DFT results

When cubic IrMn7(211) surface (No. 225) is calculated with r2SCAN, the specific surface energy is 2.0 J/m^2. When hexagonal AuCaAs(10-12) surface (No. 194) is calculated with r2SCAN+rVV10, the specific surface energy is 0.9 J/m^2. When the (01-11) surface of CaMg3Zn2P4 (P-3m1) is calculated with r2SCAN, the specific surface energy is 0.8 J/m^2. When monoclinic Mo2Fe2Cs4O11(011) surface (No. 11) is calculated with r2SCAN (remark: perhaps lowered by a distortion), the specific surface energy is 0.3 J/m^2. When the (100) surface of Zn2SiO4-III (Pnma) is calculated with PBEsol, the specific surface energy is 0.9 J/m^2. When orthorhombic CoMn6Ge(010) surface (No. 38) is calculated with r2SCAN, the specific surface energy is 1.6 J/m^2. We ran r2SCAN on cubic NiCo3Fe4(321) surface (No. 229) and found that its specific surface energy is 2.6 J/m^2. We ran r2SCAN on hexagonal HoLiGe(11-20) surface (No. 189) and found that its specific surface energy is 1.4 J/m^2. When the (10-1) surface of Co3Si5 (C2/m) (no spin) is calculated with r2SCAN, the specific surface energy is 1.7 J/m^2. We ran r2SCAN on orthorhombic Cu2O3(011) surface (No. 43) (remark: may be polar) and found that its specific surface energy is 0.9 J/m^2. We ran r2SCAN on orthorhombic In3Na(110) surface (No. 62) and found that its specific surface energy is 0.5 J/m^2. When triclinic Sn5OsRu8ReTa3Lu2(130) surface (No. 1) is calculated with r2SCAN, the specific surface energy is 2.1 J/m^2.